Compound	Symmetry	Functional	Electron effective mass [m₀]
trigonal FeBiIO<sub>6</sub>	P-31c	r²SCAN	3.90
orthorhombic Rb<sub>5</sub>AgO<sub>5</sub>C	Pmm2	r2SCAN+rVV10	1.20
orthorhombic MoBaLiN<sub>3</sub>	Cmcm	r²SCAN	0.42
K2NaLiTe2	Ibam	r2SCAN+rVV10	0.26